We ran HSE06 on a neutral palladium monovacancy ($\mathrm{V_{Pd}}$) in PdFeCl$_{4}$ (space group I$\bar{4}$) (24 atoms per supercell) (remark: doubtful: the result may owe much to the strain of another method's geometry) and found that its theoretical largest eigenvalue gap in the neighborhood of the Fermi level is 0.565 eV and its theoretical energy of the lowest unoccupied state relative to the highest occupied state is 0.520 eV.
We ran LC-ωPBE on neutral interstitial copper ($\mathrm{Cu_{i}}$) in SrCuNiF$_{6}$ (space group C2) (27 atoms per supercell) (remark: doubtful) and found that its theoretical largest eigenvalue gap in the neighborhood of the Fermi level is 5.480 eV.
When substitutional bromine on the selenium site ($\mathrm{Br_{Se}}$) (site 6 of 6) in In$_{7}$GaTe$_{2}$Se$_{6}$ (space group Pm) (1/12 substitution) is calculated with HSE06+D3(BJ), the theoretical largest eigenvalue gap in the neighborhood of the Fermi level is 0.667 eV and the theoretical energy of the lowest unoccupied state relative to the highest occupied state is 0.000 eV.
When substitutional lead on the gallium site ($\mathrm{Pb_{Ga}}$) in RuGa$_{2}$ (space group Fddd) (1/32 substitution) is calculated with r²SCAN, the theoretical largest eigenvalue gap in the neighborhood of the Fermi level is 0.296 eV and the theoretical energy of the lowest unoccupied state relative to the highest occupied state is 0.000 eV. Experimentally, undoped RuGa2 (Fddd) has an optical gap of 0.85 eV (298 K).